Calculated properties

Rh(CH₂CHCH₂)(CO)₂* ⟶ Rh(CO)₂* + CH₂CHCH₂* on Al/Rh-terminated RhAl(110) with a CH₃CH(CH₂)CH₃ areal density of 2.0 per nm², in-plane cell area 1.01 nm² by RPBE//rev-vdW-DF2 (remark: the layer rearranges into a higher form than its reference, and a lower one may exist) => reaction barrier measured from the adsorbed reactant 0.54 eV, transition-state energy referenced to the vapour-phase reactant -0.31 eV, transition-state energy relative to that on the clean surface, both referenced to the gas phase 0.39 eV
Pt(MeCp)Me3 adsorbed on Ru(0001), with a quarter layer of O in hcp hollows (2×2), coverage 0.99 × 10¹⁴ cm⁻², molecular state by vdW-DF2 (remark: partly dissociated, with a bond stretched by over 18%) => length of the shortest adsorbate-to-surface Pt-Ru bond 2.74 angstrom
InGaZnO₄ (amorphous), Zn atom (bonded to 5 O; to 4 O without the defect; 3.55 Å from the defect) at an O vacancy holding one H (charge -1; as H on metal; the missing O was bonded to 1 In and 2 Ga; nearest metals Ga at 1.7 Å, Ga at 1.8 Å, In at 2.4 Å, Zn at 2.8 Å and Zn at 3.2 Å) by HSE06 on r2SCAN geometries (remark: such values missed their lab check; a learned potential made the glass; metals trap two of the electrons, and in HSE06 such forms are almost never as stable as charge +1) => ⁶⁷Zn NMR quadrupolar coupling parameter C_Q 34.2 MHz
zinc-blende-structure ZnS(110), clean, etch step *ZnCl + HCl(g) → *ZnCl-Cl + H (on 1 S) (HCl splitting its H-Cl bond; once the site has reacted with 1 HCl), surface area of 1.22 nm² per cell by r2SCAN+rVV10 (remark: the saddle covers only a later part of the step) => zero-point energy correction to the activation barrier, relative to the adsorbed state -0.05 eV, ZPE(TS) − ZPE(separated reactants) -0.03 eV
oxygen-vacancy–fluorine complex near the interface of o-Hf₀.₅Zr₀.₅O₂(100) grown on a-SiO₂, in o-Hf₀.₅Zr₀.₅O₂, 0.3 Å away from interface 2 by HISS (remark: one site in one model; shallow levels aren't counted; the defect moves or rebonds away from this site; includes a wider rearrangement of the stack) => stable charge across the gap of orthorhombic Hf0.5Zr0.5O2 1 e
model 2 of an amorphous SiO₂ film on amorphous InGaZnO₄, O atom (bonded to 1 H at 0.97 Å, 2 Zn at 1.97 to 2.00 Å and 1 In at 2.44 Å; bonded to the added H; 1.1 Å into the amorphous InGaZnO4 from the interface) at an O vacancy with added H (charge +3; 0.3 Å into the amorphous InGaZnO4 from the interface) in a stack by r2SCAN ΔSCF on HSE06 geometries (remark: atoms' shifts narrowly missed their lab check; one small model of the interface; includes a wider rearrangement of the stack; atoms move off their sites; the passivant doesn't stay bonded at the defect) => O 1s chemical shift from the average binding energy in the bulk-like region of the amorphous InGaZnO₄ in the absence of the defect 2.97 eV
gaseous Hf(OMe)4(thf), name: tetramethoxo(tetrahydrofuran)hafnium by r2SCAN-D4//ωB97X-D3(BJ) (remark: not checked against measurements) => vertical ionisation energy (VIE) 8.14 eV, adiabatic ionization energy 7.70 eV
RuSi [Pm-3m], He trapped at a vacancy of Si, He next to 8 Ru and 6 Si by r2SCAN (remark: not checked against measurements) => Eb of interstitial He to the vacancy (no ZPE, Eb > 0 for attraction) 4.53 eV, binding energy Eb between the vacancy and the He interstitial (zero-point vibrations included, positive if binding is favourable) 4.56 eV
α-cristobalite SiO₂(101) with single silanols (one OH per surface Si) at 4.9 per nm², reaction O-WF5* + BH3 → O-WHF4* + BH2F (ligand swap with a co-reactant; following O-H* + WF6 → O-WF5* + HF; the grafted W is bonded to one O of the surface), A = 1.63 nm² per surface cell by HSE06-D3(BJ)//r2SCAN+rVV10 (remark: not checked against measurements) => precursor-state adsorption energy before reaction (negative = bound) -0.96 eV, reaction energy ΔE, separated reactants → separated products 0.10 eV, best-site reaction energy including product desorption, from separated reactants to separated products (best of the sites found) 0.11 eV, reaction energy ΔE, separated reactants → adsorbed products (before desorption) -0.42 eV, desorption energy E_des (gaseous product) 0.52 eV
titanium silicide TiSi₂ [Fddd], randomly distributed substitutional Mo on Ti sites, concentration 36% on the titanium sublattice, 11.9 per 100 sites overall, frozen ions, orientationally averaged by r2SCAN + Kubo-Greenwood on PBEsol geometries => residual resistivity ρ0 112 μΩ·cm, ρ_res/c (c = defect concentration) 9.4 μΩ cm per % of sites
4H-SiC [P6₃mc], phosphorus–titanium complex (P_Si–Ti_Si), 4H structure, charge state +1, defect point group C1 by PBEsol at r2SCAN's lattice => average P–C bond length over 4 bonds to the defect P 1.810 angstrom
amorphous HfO₂ with a surface OH density of 6.7 nm⁻², Cl atom (bonded to Si; accepting an H bond from O; one of 2 alike) of intact adsorbed Si2Cl6, adsorption density 0.84 nm⁻² by r2SCAN ΔSCF on r2SCAN+rVV10 geometries (remark: its lab check passed, but had no case like this; one small patch, and a learned potential made the glass; at best metastable, as a reacted form is lower) => BE(Cl 2p3/2) relative to E_vac of the surface prior to adsorption (single-line experimental calibration) 202.67 eV
first reaction intermediate formed when HF breaks the Si-N bond of SiF₃-NHBH₂ (a model cluster for SiBN) in water, 3 further explicit waters, etchant at 1 mol/L, associative path; at this point: adduct by B3LYP-D4/C-PCM => d(Si–N) for the bond to the leaving group 1.743 angstrom
clean (110)-oriented InP surface, N atom (bonded to 2 C and Si, and to In of the surface) of intact adsorbed SiMe2(NMe2)2, adsorption density 0.68 nm⁻² by r2SCAN on r2SCAN+rVV10 geometries => ground-state QTAIM charge of N -1.47 e, Bader charge of N with the core hole (hole charge included) -1.31 e, increase in the adsorbate's Bader electron population with the core hole (an overestimate of the charge transfer) 0.22
an interstitial O2 molecule in amorphous In-Ga-Zn oxide (In:Ga:Zn = 2:1:3), at a site beside a void where it rests at charge 0 as a triplet O2 molecule, with O bonded to no metal, and O bonded to Zn at 2.39 Å, Fermi level at the conduction band minimum, against O2 gas by r2SCAN (remark: a learned potential made the glass; not checked against measurements, and a related check on crystals missed; without dispersion; one site in one model) => charged-state formation energy (q = -2) 0.07 eV
the reaction AlH(N(CH3)2)* → AlH* + N(CH3)2* on Al/Ru-terminated RuAl(110) by harmonic transition-state theory on RPBE//rev-vdW-DF2 => log10 kf(200 °C) in s⁻¹ -6.0, log10 kf(300 °C) in s⁻¹ -3.0, log10 kf(400 °C) in s⁻¹ -0.9, log10 of the reverse rate constant in s⁻¹ at 300 °C, per site at unit coverages 9.8
Ti_4/CH₃–Si(111) (one CH₃ on each top-layer Si atom), lowest total energy among the structures sampled, no cluster-surface reaction by HSE06+D3(BJ)//r2SCAN+rVV10 (remark: the same calculation in r2SCAN+rVV10 missed its lab check; includes a change of depth between the clusters; a much lower form may have been missed; rests on an intact structure that is metastable against reacting with the surface; the program warned about an electronic state; the flat form may be barely stable, or a saddle) => reaction energy for dissociation into adsorbed fragments of 2 and 2 atoms 0.20 eV
α-Al₂O₃, gallium–lanthanum complex (Ga_Al–La_Al), charge state 0 by r2SCAN => net Bader charge of one oxygen atom located 1.1 Å from the centre of the defect -1.51 e, net Bader charge of one oxygen atom located 2.0 Å from the centre of the defect -1.59 e, net Bader charge of one oxygen atom located 2.1 Å from the centre of the defect -1.63 e, net Bader charge of one aluminum atom located 2.3 Å from the centre of the defect 2.53 e, net Bader charge of one oxygen atom located 2.4 Å from the centre of the defect -1.57 e, net Bader charge of one oxygen atom located 2.8 Å from the centre of the defect -1.61 e
GaN(0001) with 1.9 × 10¹⁴ HF/cm² adsorbed on an initial termination of 75% Ga–OH and 25% Ga–H₂O, surface area of 1.05 nm² per cell by rev-vdW-DF2//r2SCAN+rVV10 (remark: a rebuilt layer, which a real surface needn't reach; the polar slab has an unscreened field; the starting surface has a lower form) => vacuum level shift relative to the unmodified surface, referenced to the electrostatic potential deep in the slab 0.17 eV
reaction TiCp2* + H* → Ti(Cp)* + CpH* on Si-terminated TiSi(210) (axes b < c < a) by harmonic transition-state theory on rev-vdW-DF2 (remark: this method missed its lab check on barriers; the path may rise further; only an estimate, as no saddle converged) => log10 of the reverse rate constant in s⁻¹ at 300 °C, per site at unit coverages 3.8
MoI₄ + SiH₃ → MoI₃ + SiH₃I reaction with all species adsorbed on Si-terminated Mo₅Si₃(110) by harmonic transition-state theory on rev-vdW-DF2 (remark: this method missed its lab check on barriers; only an estimate, as no saddle converged) => log10 of the forward rate coefficient in s⁻¹ per surface site at 200 °C, for unit coverages of the reactants 3.2, log10 of the forward rate coefficient in s⁻¹ per surface site at 300 °C, for unit coverages of the reactants 4.8, log10 of the forward rate coefficient in s⁻¹ per surface site at 400 °C, for unit coverages of the reactants 5.9, log10 of the reverse rate constant in s⁻¹ at 300 °C, per site at unit coverages -5.0
nitrided SiO₂ on the (0001) and (000-1) faces of 4H-SiC, C atom (bonded to 4 Si at 1.88 to 1.91 Å; 2.8 Å from the defect's centre; 1.3 Å into the 4H-SiC from the interface at the Si face (0001) of 4H-SiC) at interstitial H (charge 0; spin moment 1 μB; 1.5 Å into the amorphous SiO2 from the interface at the Si face (0001) of 4H-SiC) in a stack by PBEsol ΔSCF on HSE06 geometries (remark: atoms' shifts narrowly missed their lab check; one small model of the interface; includes a wider rearrangement of the stack; atoms move off their sites) => initial-state C 1s binding energy shift relative to the same atom in the defect-free structure 1.55 eV, final-state term of ΔEB(C 1s) relative to the same atom in the defect-free model -0.17 eV
amorphous HfO2 between Ti3AlC(001) electrodes, O atom (bonded to 1 Ti at 1.95 Å and 3 Hf at 2.03 to 2.70 Å; 2.8 Å from the defect's centre; 1.9 Å into the amorphous HfO2 from the electrode's outer plane) at interstitial N (0.3 Å outside the electrode's outer plane) in a stack by LAK ΔSCF on r2SCAN geometries (remark: atoms' shifts narrowly missed their lab check; one small model of the interface; the stack's own moments are left out; the oxide's binding energies are probably too high) => O 1s BE (vs. EF, calibrated to one measured line) 531.15 eV
BaF₂(111) slab, reaction Ba(NH3)* + 2 F* → Ba vacancy + BaF2(NH3)(g) at a top Ba atom (originally bonded to 7 F), surface area of 1.48 nm² per cell by rev-vdW-DF2//r2SCAN+rVV10 (remark: not checked against measurements) => ΔE_des of the etch product 5.27 eV
Si–O bond cleavage in Si(OH)₃-OSiH₃ (a cluster model of SiO₂) by OH⁻ in aqueous solution, 6 additional explicit H₂O, etchant at 1 mol L⁻¹, associative reaction path by r2SCAN-D4/SMD//B3LYP-D4 (remark: this method missed its lab check; the change with temperature is unreliable) => per-bond log10 TST rate (rate in s⁻¹) for 1 M etchant at T = 80 °C 4.4
W on Ga's site with added H near the interface of amorphous Al2O3 on β-Ga2O3(-201), β-Ga₂O₃, 0.3 Å from interface 1 by r2SCAN (remark: one site in one model; the passivant doesn't stay bonded at the defect; not checked against measurements) => ε(+4/+3) above the β-Ga₂O₃ valence band maximum 1.90 eV, ε(+3/+1) above the β-Ga₂O₃ valence band maximum 2.43 eV
a shorted capacitor of wurtzite Al0.86B0.14N (0001) between Ru(0001) electrodes, 8 cation planes thick, ordered alloy with zigzag chains of the rarer cation, hcp Ru strained to fit the film, single domain by TASK on r2SCAN+rVV10 geometries (remark: the same calculation in HSE06 missed its lab check; an interface reacted) => electron injection barrier at the electrode from which the polarization points away 3.68 eV, Schottky barrier for electrons ΦBn (P toward the contact) 4.36 eV, hole barrier Φh at the interface with negative bound polarization charge 2.51 eV, EF − EV at the interface that the polarisation points towards 1.83 eV
monoclinic ZrO₂, carbon–titanium complex (C_O–Ti_Zr), minimum-energy configuration at every charge state by HSE06 (remark: not checked against measurements) => relaxation volume ΔV_rel of the -2 charge state, Fermi energy at the valence band edge 2.2 Å^3, relaxation volume (charge state -2, electron reservoir at the CBM) 3.3 Å^3, sensitivity of the defect formation energy to biaxial tensile strain in the (001) plane, charge state -2, electron chemical potential at the VBM -83 meV/%, strain derivative of the defect formation energy under uniaxial tension along [100], charge state -2, Fermi level at the VBM -85 meV/%
hexagonal La₂O₃ [P3̄m1], hafnium–strontium complex (Hf_La–Sr_La), charge 0, on the O site with 4 La at 2.37 to 2.45 Å, atom: Sr with 7 O at 2.43 to 3.02 Å, part of the defect by PBEsol ΔSCF on r2SCAN geometries (remark: such values missed their lab check, which had only other elements) => Sr 3d BE shift referenced to the strontium-on-lanthanum defect with charge -1 0.32 eV
bare TiO₂ rutile (110) surface, Cl atom (in Cl3Si; bonded to Si, and to Ti of the surface; Cl-Si 2.18 Å, Cl-surface Ti 2.66 Å) of the adsorbed product of the step Si2Cl6 → SiCl3* + SiCl3* (SiCl3 = trichlorosilyl), adsorption density 0.87 nm⁻² by PBEsol ΔSCF on r2SCAN+rVV10 geometries (remark: its lab check passed, but had no case like this; the product may have lower forms) => BE(Cl 2p3/2) relative to E_vac of the surface prior to adsorption (single-line experimental calibration) 204.64 eV
zinc-blende GaAs [F-43m], Ga on As's site next to a vacancy of As, net spin 1 μB at charge 0 and 0 μB at charge -1, in a metastable form at charge -1 by DD-r2SCAN (remark: from an extrapolated curve; such barriers missed their lab check, and real ones can be far lower) => ΔEb for hole capture, q = -1 (classical, from potential energy curves along the configuration coordinate) 0.22 eV
amorphous In-Ga-Zn oxide (In:Ga:Zn = 1:3:2), Zn atom (bonded to 4 O; to 3 O without the defect; 3.36 Å from the defect) at interstitial H (charge +1; as a hydroxyl; nearest metals Ga at 2.4 Å, Zn at 2.6 Å, Ga at 2.7 Å, Ga at 2.9 Å and Zn at 3.0 Å) by r2SCAN (remark: such values missed their lab check; a learned potential made the glass) => ⁶⁷Zn NMR quadrupolar coupling parameter C_Q -36.1 MHz, EFG asymmetry parameter η 0.37